K2PuO4 (space group I4/mmm, tetragonal) was studied in r²SCAN, where its magnitude of ms(Pu) with SOC equals 1.70 μB.